| Compound | Symmetry | Method | Computed smallest direct band-gap energy Eg,dir [eV] |
|---|---|---|---|
| RbSnBrCl₂ | Pnma | HSE06 | 3.77 |